When P6/mmm SrPd5(0001)/Fm-3m La(111) is calculated with r2SCAN+rVV10, the work of separation is 4.09 J/m², the shortest distance across is 2.64 Å and the contact potential is 1.67 eV.
When an Ibam SiSe2(010)/F-43m InAs(110) stack is calculated with r2SCAN+rVV10 with HSE06 band edges, the valence offset (film less substrate) is -1.40 eV and the conduction offset (film less substrate) is 0.963 eV.
We ran HSE06 + SOC on the interface of In0.0625Ga0.9375As with In0.375Ga0.625As (substrate: GaAs(001)) and found that its electron barrier from the first layer into the second is -0.248 eV, its hole barrier from the first layer into the second is -0.121 eV, its calculated first layer's gap is 1.19 eV and its calculated second layer's gap is 0.823 eV.
We ran r2SCAN on B19 WIr and found that its density is 20.99 g/cm³, its energy above competing phases is -26 meV/atom, its cohesive energy is 7.85 eV/atom and its states at Fermi level is 0.59 per eV per atom.
When Fm-3m Pt(100) on P4/mmm FePt(101), fit 3 is calculated with r2SCAN+rVV10, the work of separation is 4.26 J/m², the shortest distance across is 2.52 Å and the contact potential is 1.07 eV.
When the interface of Si0.5Ge0.5 with Ge (substrate: Si0.5Ge0.5(001)) is calculated with HSE06 + SOC, the electron barrier from the first layer into the second is 0.238 eV, the hole barrier from the first layer into the second is -0.525 eV, the calculated first layer's gap is 0.968 eV and the calculated second layer's gap is 0.681 eV.
When perovskite strontium hafnium sulfide is calculated with r2SCAN, the formation energy is -2.1 eV/atom.
We ran r2SCAN+rVV10 with HSE06 band edges on a Fm-3m PrN(100)/Fd-3m Si(100) stack, lattice match 3 (remark: 4f levels left out) and found that its valence offset (film less substrate) is -0.573 eV and its conduction offset (film less substrate) is -1.27 eV.
When R-3m KLaO2(10-11)/Pmc2_1 AlInN2(010) [wurtzite (10-10)], lattice match 3 is calculated with r2SCAN+rVV10, the work of separation is 0.998 J/m², the shortest distance across is 2.12 Å and the interface dipole is -2.19 eV.
We ran r2SCAN+rVV10 with HSE06 band edges on a F-43m SiC(110)/R-3c Ba3W2O9(11-23) stack and found that its valence offset (film less substrate) is 2.68 eV and its conduction offset (film less substrate) is -0.0227 eV.
We ran r2SCAN+rVV10 with HSE06 band edges on a R-3c RhF3(01-12)/P2/c InTaO4(010) stack and found that its valence offset (film less substrate) is -0.0810 eV and its conduction offset (film less substrate) is -2.24 eV.
We ran r2SCAN+rVV10 on P42/mnm IrO2(110) on I4/mmm K2HgO2(001) and found that its shortest distance across is 2.63 Å and its interface dipole is 2.90 eV.
When tetragonal Co6AlGe [P4/mmm, No. 123] is calculated with r2SCAN, the magnetic moment is 1.1 μB/atom.
When a F-43m BAs(100)/Fd-3m Lu2Ti2O7(100) stack, lattice match 2 is calculated with r2SCAN+rVV10 with HSE06 band edges, the valence offset (film less substrate) is 3.17 eV and the conduction offset (film less substrate) is 0.654 eV.
We ran r2SCAN with HSE06 band edges on RuO2 on InP(001) (remark: this method failed a lab check: a barrier's change between two contacts on one III–V crystal; this method failed a lab check: a barrier's change between two nitrides or other such compounds on Si or Ge) and found that its electron barrier is -0.0488 eV and its hole barrier is 1.38 eV.
We ran HSE06 + SOC on Al0.625Ga0.375As0.5Sb0.5/InAs0.5P0.5 on InP(001) and found that its electron barrier from the first layer into the second is -0.965 eV, its hole barrier from the first layer into the second is 0.241 eV, its calculated first layer's gap is 1.56 eV and its calculated second layer's gap is 0.834 eV.
We ran r2SCAN on monoclinic Y4Al6O15 [C2/c, No. 15] and found that its volume is 12 Å³/atom.
When tetragonal CdIn2GeN4 [I-42m, No. 121] is calculated with r2SCAN, the electron mass in the lightest direction is 0.07 mₑ, the electron mass in the heaviest direction is 0.08 mₑ, the electrons' distance to the next band at their edge is 3.01 eV, the electrons' least distance to the next band, among the states near their edge is 2.93 eV, the distance from the electrons' edge to the other spin's is 0.00 eV and the hole mass in the lightest direction is 0.70 mₑ.
When tetragonal ditantalum silicide (Ta2Si) [I4/mcm, No. 140] is calculated with r2SCAN, the calculated band gap is 0.0 eV. As measured, Ta2Si (I4/mcm) has a band gap of 0 eV (metallic, no gap).
We ran HSE06 with r2SCAN's spin-orbit shift on LaOCl on MoO3 and found that its calculated lower sheet's gap is 3.04 eV and its calculated upper sheet's gap is 5.90 eV.
We ran r2SCAN+rVV10 on P6_3/mmc NbSe2(0001)/Pmn2_1 Cu2MgSiSe4(110) (remark: this method failed a lab check: work of separation) and found that its work of separation is 0.321 J/m².
When Fm-3m ScAs(100)/Pm-3m FeCo(110) is calculated with r2SCAN+rVV10, the work of separation is 2.48 J/m², the shortest distance across is 2.39 Å and the contact potential is -0.687 eV.
We ran r2SCAN+rVV10 on Fd-3m C(111)/P4_2/mnm TiO2(110) and found that its shortest distance across is 1.39 Å.
We ran r2SCAN+rVV10 with HSE06 band edges on a P4_2/nmc ZrO2(101)/I-42d ZnSnSb2(101) stack and found that its valence offset (film less substrate) is -4.12 eV and its conduction offset (film less substrate) is 1.21 eV.